DFT results

| crystal | case | method | remark | log_10 r for barrier crossing from the gas phase (r in s⁻¹ per unoccupied site, p = 1 Torr, T = 300 °C) | log_10 r for barrier crossing from the gas phase (r in s⁻¹ per unoccupied site, p = 1 Torr, T = 400 °C) |
|---|---|---|---|---|---|
| dried amorphous SiO2, with strained, exposed Si and 1.4 free OH per nm² | reaction O-H* + InMe3 → O-InMe2* + CH4 (first ligand exchange), simulation cell of area 1.45 nm² | transition-state theory on r2SCAN+rVV10 | this method missed its lab check on barriers; one patch of a glass that a learned potential made | 4.0 | 3.5 |